Computed values

Formula & Space group & System & Functional & Remark & Result \\
\hline
CsScMnBr$_6$ & P312 & - & HISS & - & theoretical energy gap 4.77 eV \\
RbCl2F & P4/mmm & (110) surface, 16.8 Å film & r²SCAN+rVV10 & - & E$_{vac}$ − E$_{VBM}$ 6.36 eV \\
ordered Hg$_{0.4}$Zn$_{0.6}$Se & Cm & zinc-site cadmium (Cd$_\text{Zn}$) (site 1 of 3), sublattice concentration 1/9 & r²SCAN+rVV10 & - & substitution energy 0.13 eV \\
(110)-oriented BaYNO surface & Pca2$_1$ & thickness t = 10.9 Å & HISS & - & theoretical energy gap 2.04 eV \\
TiCoNi$_2$Al$_2$ & Cmmm & - & EAM (force field) & - & lowest optical-branch frequency at the BZ center (negative for an imaginary mode) -68.20 1/cm \\
(100)-oriented Mg$_2$Y$_2$Cu surface & Ibam & thickness t = 12.7 Å & HSE & - & electronic DOS in a window of about ±0.2 eV centered on the Fermi energy 0.722 states/eV per atom \\
4H-silicon carbide & - & silicon-site silver (Ag$_\text{Si}$) (site 1 of 2), Ag doping level: 6.25% & GGA-PBEsol & doubtful & total spin moment m$_s$ of the cell 0.999 μ_B \\
Ba$_2$PdSe & R$\bar{3}$m & - & SevenNet-l3i5 (machine-learned potential) & - & elastic tensor component C$_{44}$ 16.42 GPa; ν$_{VRH}$ 0.278; longitudinal sound speed in the polycrystalline material 3.102 km s⁻¹; v$_t$ (polycrystal) 1.719 km s⁻¹; Debye temperature (elastic) 169.3 K \\
Ti$_5$Ta$_5$Si$_6$ & Amm2 & neutral missing tantalum atom (v$_\text{Ta}$) (next to 5 Si, 6 Ta and 4 Ti), 32-atom supercell & r²SCAN & - & electronic DOS in a window of about ±0.4 eV centered on the Fermi energy 0.630 states/eV per atom \\
Cu$_2$MnSiSe$_4$ & I$\bar{4}$2m & silicon-site boron (B$_\text{Si}$), sublattice concentration 1/4 & PBEsol+DMFT & - & largest persistent d-electron local moment in the paramagnet 4.789 μ_B; largest instantaneous d-shell magnetic moment 4.812 μ_B \\
La$_2$Sc$_2$Ge$_2$C & I4/mmm & - & r²SCAN & - & mean atomic volume 23.1 Å^3/atom \\
(100)-oriented SrFeB surface & P4/nmm & thickness t = 5.5 Å & HSE & doubtful & WF 2.98 eV \\
Ca4AuGa3 & Pmm2 & Pt substituting for Au, 1 in 4 & OFR2 & - & electronic DOS in a window of about ±0.4 eV centered on the Fermi energy 0.646 states/eV per atom \\
Ta2V2Cr3W5Mo4 & I-42m & - & MACE-MPA-0 (machine-learned potential) & - & v$_t$ (polycrystal) 2.716 km s⁻¹; Debye temperature (elastic) 368.2 K \\
Cu2HgGeSTe3 & Cm & (010) surface, 4.2 Å film & r²SCAN & - & electron affinity χ 4.47 eV \\
Nb$_5$Te$_4$ & I4/m & niobium-site cadmium (Cd$_\text{Nb}$) (12-fold site), sublattice concentration 1/15 & GGA-PBEsol & - & substitution energy 1.89 eV \\